Simulation summary

GGA-PBEsol gives Ir2HfMg in #225 a volume of 15.8 Å³ per atom. SevenNet-0 (machine-learned potential) gives La2InAl in Fm-3m a volume of 29.4 Å³ per atom.